Simulation summary

ordered Hf0.5Ti0.5SSe, two-dimensional structure, +1% uniaxial strain along the shortest lattice vector
functional: HSE06
calculated Eg: 0.92 eV

Si2 W1 Zr1 (Pmmm, No. 47), at p = 6 GPa
functional: r2SCAN+rVV10
calculated Eg: 0.00 eV

O1 S1 Yb2 (P4/mmm, No. 123)
functional: PBE
compression modulus: 78 GPa

ordered Ca0.5Sr0.5ZrO3 (P4/mmm, No. 123)
functional: PBEsol
E_form: -3.30 eV atom⁻¹